Simulation summary

compound & symmetry & case & method & result \\
\hline
Na2LiTlCl6 & R3 & neutral Na-on-Tl antisite, 40-atom cell & LDA & computed widest gap near the Fermi level 3.374 eV; computed gap between filled and empty levels 0.347 eV \\
Hf2TaS3Se3 & R3 & - & r2SCAN-L & density of states within about 0.2 eV of the Fermi level 0.422 states/eV per atom \\